A neutral gold antisite on the sodium site in NaAu₃ZrTe₄ in P-43m (supercell size: 36 atoms) was studied in DFT (r2SCAN), where its average displacement of first-nearest-neighbor atoms away from the defect site equals -0.166 Å and its displacement d_max of the most displaced host atom equals 0.166 Å. Within DFT (r2SCAN), a neutral indium antisite on the palladium site in Zr₂Pd₂Ag₂InAl in P-4m2 (supercell size: 32 atoms) (remark: doubtful: the result may have an error that comes from the set-up or the analysis) is found to have an average displacement of first-nearest-neighbor atoms away from the defect site of 0.042 Å. A neutral N vacancy (site 1 of 4) in Sc5InN6 in Pmmm (24-atom cell) was studied in DFT (r2SCAN), where its average displacement of first-nearest-neighbor atoms away from the defect site equals 0.057 Å and its displacement d_max of the most displaced host atom equals 0.127 Å. Within DFT (r2SCAN), a neutral carbon monovacancy in Si₅C in Cmc2₁ (supercell size: 60 atoms) is found to have an average displacement of first-nearest-neighbor atoms away from the defect site of -0.200 Å and a displacement d_max of the most displaced host atom of 1.762 Å. Within DFT (r2SCAN), a neutral boron monovacancy (next to 3 N) in B₅N₄P in Imm2 (supercell size: 70 atoms) (remark: doubtful: the result may have an error that comes from the set-up or the analysis) is found to have an average displacement of first-nearest-neighbor atoms away from the defect site of 0.200 Å. A neutral cobalt antisite on the nickel site (site 4 of 4) in Fe₄Co₂Pt₅Ni₅ in Amm2 (supercell size: 32 atoms) was studied in DFT (r2SCAN), where its average displacement of first-nearest-neighbor atoms away from the defect site equals -0.003 Å and its displacement d_max of the most displaced host atom equals 0.031 Å. Within DFT (r2SCAN), a neutral Y vacancy (next to 4 Se and 2 Te) in Y2TeSe in P4mm (32-atom cell) is found to have an average displacement of first-nearest-neighbor atoms away from the defect site of 0.015 Å and a displacement d_max of the most displaced host atom of 0.084 Å. A neutral zinc monovacancy in YRhZn₄ in F-43m (supercell size: 24 atoms) was studied in DFT (r2SCAN), where its average displacement of first-nearest-neighbor atoms away from the defect site equals -0.070 Å and its displacement d_max of the most displaced host atom equals 0.107 Å.